Simulation summary

## BaLa2Co (R3m)
PET-OMat-S (machine-learned potential) results
B0: 19 GPa

## VIr3 (P63/mmc), (0001) surface, 6.5 Å film
r2SCAN results
workfunction: 5.40 eV

## SrMgInAl2 (Imm2), neutral Al-on-Mg antisite defect (Al_Mg), 25-atom supercell
PBEsol results
electronic density of states near the Fermi level (within about 0.4 eV): 0.293 states/eV per atom

## ThCd2(11-20) surface (P6/mmm), d_slab = 5.0 Å
HSE06 results
theoretical electronic band gap: 0.00 eV

## BaCaPt(1 0 0) surface (P4/nmm), d_slab = 11.8 Å
MACE-MPA-0 (machine-learned potential) results
surface formation energy: 0.35 J/m2

## Cd4OSe2S (Pc)
WC results
remark: doubtful: it includes the strain energy of another functional's geometry
ΔEf: -0.69 eV/atom

## BaCaF2 (R-3m)
SevenNet-l3i5+D3(BJ) (machine-learned potential) results
B0: 34 GPa

## Co2Cu5(1 0 0) surface (C2/m), d_slab = 4.1 Å
r2SCAN results
net magnetic moment μ: 0.56 μ_B/atom

## BeCdZnTe3 (P3m1), (11-20) surface, 4.3 Å film
r2SCAN results
surface formation energy: 0.20 J/m2

## Zr3PdAu2Zn3(10-10) surface (P-62m), d_slab = 19.3 Å
HSE06 results
theoretical electronic band gap: 0.00 eV

## InGaAsSb (P3m1)
PBEsol results
shear modulus (VRH average): 27.41 GPa
VRH Young's modulus: 70.20 GPa
elastic stiffness constant C11: 93.60 GPa
elastic stiffness constant C12: 37.97 GPa
elastic stiffness constant C13: 26.07 GPa
elastic stiffness constant C33: 112.3 GPa

## BaZnGa (P63/mmc), (11-20) surface, 6.5 Å film
PBEsol results
remark: doubtful
electronic density of states near the Fermi level (within about 0.2 eV): 0.741 states/eV per atom